Compound; Case; Theory; Remark; Ground-state intrinsic atomic orbital charge q_IAO of Si [e]
SiO2 on Si(001) under 1.5% biaxial tension; "Si atom (bonded to 1 H at 1.46 Å, 1 O at 1.64 Å and 2 Si at 2.35 to 2.36 Å; 0.7 Å into the Si from the interface) in a stack"; DFT-HSE06; one small model of the interface; 0.69